Calculated properties

| Formula | System | Functional | Remark | Result |
|---|---|---|---|---|
| a 2-atom Pt cluster on a free monolayer of MoS2, with one top S in 16 missing | lowest form found, unreacted with the surface | rev-vdW-DF2 | the same calculation in r2SCAN+rVV10 missed its lab check; a much lower form may have been missed; the flat form isn't level | energy per atom relative to the bulk metal 1.35 eV |
| a 2-atom Co cluster on bare Ge(100), with buckled dimers (p(2×2)) | lowest form found, including any reaction with the surface | r2SCAN+rVV10 | this method missed its lab check; an atom lies within the surface; it reacts with the surface, and a lower structure may well be missing; the reference is hcp Co, though this method puts fcc lower | energy per atom relative to the bulk metal 0.92 eV |
| clean Ti-terminated TiN(111) surface with an adsorbed W_5 cluster | lowest-lying isomer found, unreacted with the support | GGA-PBEsol | the same calculation in r2SCAN+rVV10 missed its lab check; includes a change of the slab's own moment; the slab's magnetism may be an artefact | energy per atom relative to the bulk metal 1.54 eV; binding energy per atom against free atoms (positive if bound) 7.60 eV; energy to split into adsorbed clusters of 3 and 2 atoms 1.56 eV |
| 4 Ru atoms clustered on an α-cristobalite SiO₂(101) surface having 4.9 single surface hydroxyls (one OH per Si) per nm² | lowest-lying isomer found, unreacted with the support | rev-vdW-DF2 | the same calculation in r2SCAN+rVV10 missed its lab check; rests on an intact structure that is metastable against reacting with the surface | energy per atom relative to the bulk metal 3.51 eV; binding energy per atom against free atoms (positive if bound) 3.65 eV; energy to split into adsorbed clusters of 2 and 2 atoms 4.80 eV |